{"compound": "zinc blende copper iodide", "method": "DFT (r2SCAN)", "density [g/cm³]": 5.79, "energy above competing phases [meV/atom]": 22, "cohesive energy [eV/atom]": 2.77, "experiment": "density = 5.63 g/cm³ (298 K), cohesive energy = 125 kcal/mol (thermochemical cycle)"}
{"compound": "Br9 Mg1 Rb3 Ti1", "space_group": "P6_322", "method": "DFT (r2SCAN)", "density [g/cm³]": 3.83, "energy above competing phases [meV/atom]": 15, "cohesive energy [eV/atom]": 3.21}
{"compound": "platinum digermanide", "space_group": "Cmce", "method": "optB86b-vdW", "density [g/cm³]": 10.74, "energy above competing phases [meV/atom]": 24, "states at Fermi level [per eV per atom]": 0.22}
{"compound": "Ba2CaMg2PbSb3", "space_group": "P-3m1", "method": "DFT (r2SCAN)", "density [g/cm³]": 4.89, "energy above competing phases [meV/atom]": 40, "cohesive energy [eV/atom]": 3.21}
{"compound": "C2 La1 N2 Th3", "space_group": "R-3m", "method": "DFT (r2SCAN)", "density [g/cm³]": 9.83, "energy above competing phases [meV/atom]": 11, "cohesive energy [eV/atom]": 6.87, "states at Fermi level [per eV per atom]": 0.25}
{"compound": "Fe5Co2Ni", "space_group": "I4/mmm", "method": "DFT (r2SCAN)", "density [g/cm³]": 8.21, "energy above competing phases [meV/atom]": 21, "cohesive energy [eV/atom]": 4.81, "states at Fermi level [per eV per atom]": 0.61}
{"compound": "ordered Ba0.5Sr1.5ErNbO6", "space_group": "Cm", "method": "r2SCAN+rVV10", "density [g/cm³]": 6.56, "energy above competing phases [meV/atom]": 13}
{"compound": "CdAl3SiN5", "space_group": "P21", "method": "r2SCAN+rVV10", "density [g/cm³]": 4.42, "energy above competing phases [meV/atom]": 39, "cohesive energy [eV/atom]": 5.42}
{"compound": "Al11 N1 O15", "space_group": "P1", "method": "r2SCAN+rVV10", "density [g/cm³]": 3.71, "energy above competing phases [meV/atom]": 60, "cohesive energy [eV/atom]": 6.47}
{"compound": "Cu3(BO3)2", "space_group": "P6/m", "method": "r2SCAN+U", "density [g/cm³]": 2.69, "energy above competing phases [meV/atom]": 137}
{"compound": "thallium bismuth selenide", "space_group": "R-3m", "method": "r2SCAN+rVV10", "density [g/cm³]": 7.99, "energy above competing phases [meV/atom]": 14, "cohesive energy [eV/atom]": 3.07}
{"compound": "MgCdZn2Te4", "space_group": "R3m", "method": "r2SCAN+rVV10", "density [g/cm³]": 5.17, "energy above competing phases [meV/atom]": 22, "cohesive energy [eV/atom]": 2.68}
{"compound": "Ti2VO6", "space_group": "P42/mnm", "method": "r2SCAN+rVV10", "density [g/cm³]": 4.42, "energy above competing phases [meV/atom]": 26, "cohesive energy [eV/atom]": 6.66}
{"compound": "Zr4Mo3Re3Tc2", "space_group": "Pm", "method": "DFT (r2SCAN)", "density [g/cm³]": 11.05, "energy above competing phases [meV/atom]": 20, "cohesive energy [eV/atom]": 6.48, "states at Fermi level [per eV per atom]": 0.92}
{"compound": "Ta2 Tc1 W1", "space_group": "Fm-3m", "method": "DFT (r2SCAN)", "density [g/cm³]": 16.32, "energy above competing phases [meV/atom]": 40, "cohesive energy [eV/atom]": 7.85, "states at Fermi level [per eV per atom]": 0.49}
{"compound": "Cu9 Mg1 Sn2", "space_group": "P-4m2", "method": "DFT (r2SCAN)", "density [g/cm³]": 8.35, "energy above competing phases [meV/atom]": 47, "cohesive energy [eV/atom]": 3.62, "states at Fermi level [per eV per atom]": 0.35}
{"compound": "Ba3 Cd1 Co2 O6", "space_group": "C2", "method": "r2SCAN+U", "density [g/cm³]": 5.76, "energy above competing phases [meV/atom]": 30}
{"compound": "ordered MgSn0.5Ge0.5N2", "space_group": "I-4", "method": "DFT (r2SCAN)", "density [g/cm³]": 4.80, "energy above competing phases [meV/atom]": 34, "cohesive energy [eV/atom]": 4.30}
{"compound": "columbite-type nickel niobate", "method": "r2SCAN+U", "density [g/cm³]": 5.61, "energy above competing phases [meV/atom]": -41}
{"compound": "C4 K3 S1", "space_group": "R-3m", "method": "DFT (PBEsol)", "density [g/cm³]": 1.71, "energy above competing phases [meV/atom]": 28, "states at Fermi level [per eV per atom]": 0.20}
{"compound": "Al1 Be8 Li1 Mg2 N8", "space_group": "P312", "method": "hybrid DFT (HSE06)", "density [g/cm³]": 3.08, "energy above competing phases [meV/atom]": 15}
{"compound": "Ga3Se2S", "space_group": "C2/m", "method": "r2SCAN+rVV10", "density [g/cm³]": 4.59, "energy above competing phases [meV/atom]": 28, "cohesive energy [eV/atom]": 3.61}
{"compound": "Na1 Nb1 O2", "space_group": "P6_3/mmc", "method": "DFT (r2SCAN)", "density [g/cm³]": 5.64, "energy above competing phases [meV/atom]": -88, "cohesive energy [eV/atom]": 5.76}
{"compound": "CdAlSbTe", "space_group": "R3m", "method": "r2SCAN+rVV10", "density [g/cm³]": 5.11, "energy above competing phases [meV/atom]": 15, "cohesive energy [eV/atom]": 2.96}